Co4HfZrSiGe3 in No. 38
functional: PBEsol
average distance from Ge to its 5 nearest neighbors: 2.308 Å